DFT results

| compound | space group | case | observed | method | result |
|---|---|---|---|---|---|
| fluorite-type cobalt disilicide | - | uniaxial strain ε = +1.5% along [110] | - | GFN1-xTB (tight binding) | lowest optical-branch frequency at the BZ center (negative for an imaginary mode) 293.0 1/cm |
| Ge3 Ni4 Ru4 Si5 | Pm, monoclinic | - | - | MACE-MPA-0 (machine-learned potential) | lowest optical-branch frequency at the BZ center (negative for an imaginary mode) 84.95 1/cm |
| stannic oxide | P42/nmc, tetragonal | lattice fixed to that of ZrO2 | - | PET-OMAD-S (machine-learned potential) | lowest optical-branch frequency at the BZ center (negative for an imaginary mode) -78.92 1/cm |
| wolframite-type scandium tantalate | - | - | - | DFT (PBEsol) | lowest optical-branch frequency at the BZ center (negative for an imaginary mode) 112.7 1/cm |
| C2 Nb1 Si1 | R3m, rhombohedral | - | - | DFT (PBE) | lowest optical-branch frequency at the BZ center (negative for an imaginary mode) 141.7 1/cm |
| Sc1 Y1 | P-6m2, hexagonal | (0001) in-plane biaxial strain of -2.4% | - | DFT (PBEsol) | lowest optical-branch frequency at the BZ center (negative for an imaginary mode) 106.0 1/cm |
| zinc-blende AlP | F-43m | +1.6% uniaxial strain along [110] | unstrained AlP (F-43m): electronic permittivity = 7.5 (300 K); unstrained AlP (zincblende, F-43m): refractive index = 3 (298 K) | DFT (PBEsol) | lowest optical-branch frequency at the BZ center (negative for an imaginary mode) 429.4 1/cm; mean electronic dielectric constant ε∞ 8.357; static refractive index n(0) averaged over directions 2.891 |
| Hg1 Mg2 S3 | P3m1, trigonal | - | - | MACE-MPA-0 (machine-learned potential) | lowest optical-branch frequency at the BZ center (negative for an imaginary mode) 22.94 1/cm |
| Mg1 O2 Zn1 | P3m1, trigonal | under +3% shear between [1-100] and [11-20] | - | rigid-ion Morse (force field) | lowest optical-branch frequency at the BZ center (negative for an imaginary mode) 131.7 1/cm |
| BaSe2 | I4/mmm | - | - | DFT (PBEsol) | lowest optical-branch frequency at the BZ center (negative for an imaginary mode) 49.37 1/cm |
| In1 N6 Sc2 Y3 | Pm, monoclinic | - | - | PET-MAD-S 1.6+D3(BJ) (machine-learned potential) | lowest optical-branch frequency at the BZ center (negative for an imaginary mode) 102.5 1/cm |
| Mg1 N2 Pb1 | P3m1, trigonal | under an applied pressure of 12 GPa | - | PW91 | lowest optical-branch frequency at the BZ center (negative for an imaginary mode) 82.36 1/cm |
| L12 Fe3Pt | Pm-3m, cubic | under an applied pressure of 3 GPa | - | MEAM (force field) | lowest optical-branch frequency at the BZ center (negative for an imaginary mode) 148.8 1/cm |
| As2 Ga1 In2 P1 | Imm2, orthorhombic | (100) in-plane biaxial strain of +1% | - | DFT (PBE) | lowest optical-branch frequency at the BZ center (negative for an imaginary mode) 51.26 1/cm |
| Cd3 S1 Se2 | I-4m2, tetragonal | - | - | DFT (PBE) | lowest optical-branch frequency at the BZ center (negative for an imaginary mode) 40.69 1/cm |
| Cd4 S2 Se1 Te1 | I-4m2, tetragonal | - | - | MACE-MPA-0 (machine-learned potential) | lowest optical-branch frequency at the BZ center (negative for an imaginary mode) -35.58 1/cm |